DFT results

Mg3Sb2P4 [P-43m], neutral Sb vacancy (site 2 of 2), 36-atom cell, from the pure elements by DFT-PBEsol -> formation energy 0.3 eV
Ag4WO4 [I4/mmm], (001) surface, 4.8 Å film by DFT-r2SCAN -> mean distance to the nearest neighbour 2.106 Å, distance between the film's outermost nuclei 2.695 Å, shortest distance between two atoms 1.882 Å
Na2ZrMoO6 [R3] by DFT-PBE -> density 4.371 g/cm³, mean distance to the nearest neighbour 2.034 Å, lattice constant a 5.576 Å, lattice constant c 13.93 Å, mean distance from Na to its 3 nearest neighbours 2.437 Å
Hf5ZrN6 [P-62m, No. 189] by DFT-r2SCAN (remark: doubtful: it includes the strain energy of another functional's geometry) -> formation energy -1.9 eV/atom